First-principles data

Nb₃TeBr₃Cl₄ (space group P3m1) / r2SCAN+rVV10 shifted to the HSE06 gap / n(E ⊥ c) at 589 nm 2.41 / refractive index nc at 589 nm 2.66
C₁₀H₁₄MnO₁₂ (space group C2/c) / r2SCAN+U+rVV10 shifted to the HSE06 gap / refractive index at 589 nm nearly parallel to a* 1.50 / refractive index for 589 nm light polarised parallel to the b-axis 1.90 / index of refraction at 589 nm for light polarized 10° from the c-axis 1.92
RaU₂O₇ (space group I4₁/amd) / r2SCAN shifted to the HSE06 gap / n(E ⊥ c) at 589 nm 2.17 / refractive index nc at 589 nm 1.90
sodium lutetium germanate (NaLuGeO₄) (space group Pnma) / r2SCAN shifted to the HSE06 gap / refractive index n along [100] at λ = 589 nm 1.77 / refractive index for 589 nm light polarised parallel to the b-axis 1.74 / refractive index nc at 589 nm 1.76